crystal; space group; system; functional; remark; result; observed
Sc2KF7; No. 65; -; HSE06+BSE; -; "EB of the lowest-lying direct exciton 2.258 eV; excitation energy of the lowest-lying bright excitonic state 6.705 eV; index of refraction n at a wavelength of 589 nm accounting for electron-hole attraction 1.610"; -
Si2CN4; Aea2; +2.25% shear strain between [001] and [100]; G0W0+BSE; -; "EB of the lowest-lying direct exciton 1.552 eV; index of refraction n at a wavelength of 589 nm accounting for electron-hole attraction 1.851"; -
SbNO; Cc; -; HSE06+BSE; -; "EB of the lowest-lying direct exciton 0.786 eV; excitation energy of the lowest-lying bright excitonic state 2.324 eV"; -
boron nitride; No. 42; external pressure of 1 GPa; G0W0+BSE; -; "EB of the lowest-lying direct exciton 0.709 eV; excitation energy of the lowest-lying bright excitonic state 5.861 eV; index of refraction n at a wavelength of 589 nm accounting for electron-hole attraction 2.114"; "BN (hBN, P63/mmc) at ambient pressure: exciton binding energy 149 meV (single crystal, optical absorption and cathodoluminescence); BN (phase not stated) at ambient pressure: refractive index 2.14 (ceramic, at 1e+06 nm, at 300 GHz, partly sample-dependent)"
Sc3LaO6; No. 148; at the lattice parameters of YSc3O6; HSE06+BSE; doubtful; "EB of the lowest-lying direct exciton 0.703 eV; excitation energy of the lowest-lying bright excitonic state 5.176 eV; index of refraction n at a wavelength of 589 nm accounting for electron-hole attraction 2.118"; -
magnesium selenate; No. 31; -; HSE06+BSE; -; "EB of the lowest-lying direct exciton 1.994 eV; excitation energy of the lowest-lying bright excitonic state 4.178 eV; index of refraction n at a wavelength of 589 nm accounting for electron-hole attraction 1.758"; -
calcium molybdate; No. 141; -; HSE06+BSE; -; "EB of the lowest-lying direct exciton 2.067 eV; excitation energy of the lowest-lying bright excitonic state 3.510 eV; index of refraction n at a wavelength of 589 nm accounting for electron-hole attraction 1.930"; CaMoO4 (powellite, I41/a): refractive index 2
Mg4O3F2; C2/m; -; HSE06+BSE; -; "EB of the lowest-lying direct exciton 0.780 eV; excitation energy of the lowest-lying bright excitonic state 5.544 eV; index of refraction n at a wavelength of 589 nm accounting for electron-hole attraction 1.675"; -